When CsTl2AsCl6 (No. 148) is calculated with r2SCAN+rVV10, the formation energy from the elements is -1.27 eV/atom.
We ran r2SCAN+U on CsV(SO4)2 (R-3) and found that its formation energy from the elements is -1.99 eV/atom.
When V4Co2C (No. 227) is calculated with r²SCAN, the formation energy from the elements is -0.31 eV/atom.
When La3Ni7Zn2 (No. 166) is calculated with r²SCAN, the formation energy from the elements is -0.30 eV/atom.
When La4CuIn12 (No. 229) is calculated with r²SCAN, the formation energy from the elements is -0.54 eV/atom.
When Pd6Zn3In (No. 11) is calculated with r²SCAN, the formation energy from the elements is -0.55 eV/atom.
We ran r²SCAN on CuAg14Ge (No. 38) and found that its formation energy from the elements is 0.06 eV/atom.
When C15H11Br2N3Zn (No. 15) is calculated with r2SCAN+rVV10, the formation energy from the elements is -0.10 eV/atom.